At the PBE level, LuYCo4 in No. 216 (under uniaxial strain of -2% in the [110] direction) shows a net magnetic moment of 0.62 μB per atom.
According to PBEsol, FeCoPt in No. 156 (remark: doubtful) has a net magnetic moment of 1.54 μB per atom.
According to PBE+U, AgVW2O8 in No. 15 has a net magnetic moment of 0.17 μB per atom.
According to PBE+U, Li2CdCoF7 in Ima2 has a net magnetic moment of 0.00 μB per atom.
According to PBE, Fe4Co3Ni in No. 65 has a net magnetic moment of 2.12 μB per atom.
At the r2SCAN level, Ni2In2O5 in No. 36 shows a net magnetic moment of 0.45 μB per atom.
According to WC, RuPd2Co3Si3 in No. 38 has a net magnetic moment of 0.24 μB per atom.
At the AM05 level, BiRuSc2O6 in No. 146 shows a net magnetic moment of 0.10 μB per atom.
According to LDA, gamma′-Fe4C in Pm-3m (spins ferromagnetic) has a net magnetic moment of 1.57 μB per atom.
According to WC, a free-standing 2D crystal of FeTe has a net magnetic moment of 0.97 μB per atom.
At the PBE level, VSe in Fm-3m (started as rocksalt) (remark: not the ground state) shows a net magnetic moment of 1.39 μB per atom.
At the HSEsol level, MnCr2O4 in No. 109 ((100) biaxial strain, ε = +1.5%) shows a net magnetic moment of 0.00 μB per atom. In the lab, unstrained MnCr2O4 (spinel, Fd-3m) shows a saturation moment per atom of 0.171 μB (net moment below Curie temperature, conical spiral structure).
According to LDA, MnBi in P63/mmc has a net magnetic moment of 1.67 μB per atom. In experiments on it, the saturation moment per atom is 1.9 μB (NiAs type).
At the LDA level, Fe3Co2Ni in No. 10 ((100) biaxial strain, ε = +1%) shows a net magnetic moment of 2.06 μB per atom.
According to LDA, SnReSe4 in P3m1 has a net magnetic moment of 0.12 μB per atom.
According to PBE, Fe2CoNiB4 in Pm (-1% biaxial strain in the (001) plane) has a net magnetic moment of 0.18 μB per atom.
According to WC, YMn6Sn6 in No. 191 (under uniaxial strain of +1.2% in the [0001] direction) has a net magnetic moment of 1.01 μB per atom.
According to PBE, Fe13Sn3 in Pm-3m (at 2.5 GPa) has a net magnetic moment of 1.72 μB per atom.
According to PBEsol, CoAl in No. 166 (under uniaxial strain of +0.75% in the [11-20] direction) has a net magnetic moment of 0.31 μB per atom.
According to PBEsol, BaLaFe2O6 in R32 has a net magnetic moment of 0.66 μB per atom.
At the PBE level, MnCoSb2As2 in No. 6 shows a net magnetic moment of 0.34 μB per atom.
According to PBEsol, Ba2FeNbO6 in I4/mmm has a net magnetic moment of 0.50 μB per atom.
At the r2SCAN level, Sr3Fe2O5 in Immm (+1% biaxial strain in the (001) plane) (remark: doubtful) shows a net magnetic moment of 0.68 μB per atom.
At the WC level, Ba2ZrRuO6 in No. 225 shows a net magnetic moment of 0.20 μB per atom.
According to PBE, MnGa2Se4 in I-42m (-2.4% biaxial strain in the (001) plane, other dimensions held) has a net magnetic moment of 0.00 μB per atom.
According to LAK, SmMn2Si2 in No. 139 has a net magnetic moment of 2.01 μB per atom.
At the PBE+D2 level, FeVN2Br2 in No. 187 shows a net magnetic moment of 0.75 μB per atom.
According to vdW-DF-cx, Bi2RuFeO6 in No. 146 has a net magnetic moment of 0.37 μB per atom.
According to PBE, NiPd in No. 221 has a net magnetic moment of 0.54 μB per atom.
According to B3LYP, Ca3Mn2O7 in No. 63 has a net magnetic moment of 0.50 μB per atom.
At the PBEsol level, InCo3BiS2 in No. 166 ((0001) biaxial strain, ε = +1.5%) shows a net magnetic moment of 0.12 μB per atom.
According to LDA, fcc Co has a net magnetic moment of 1.53 μB per atom. When it is measured, the saturation moment per atom is 1.7 μB (fcc, approximate value).